BeS(110) [F4̄3m]/C(100) [Fd3̄m] interface, coincidence cell 2 / r2SCAN+rVV10 with HSE06 band edges / valence band offset of BeS with respect to C -1.24 eV / conduction band offset of BeS with respect to C -2.47 eV
CaSc₂O₄(001) [Pnma] covered by MoP(101̄0) [P6̄m2] / r2SCAN+rVV10 (remark: this method failed a lab check: work of separation) / work of separation 1.38 J m⁻²
InAs(110) [F4̄3m]/MgB₇(011) [Imma] interface / r2SCAN+rVV10 with HSE06 band edges / valence band offset of InAs with respect to MgB₇ -0.0819 eV / conduction band offset of InAs with respect to MgB₇ -1.94 eV
I-4 ZnGa2S4(100) on F-43m BeSe(100) / r2SCAN+rVV10 / work of separation 2.03 J m⁻² / minimum interfacial distance 2.08 Å / interfacial dipole shift -0.702 eV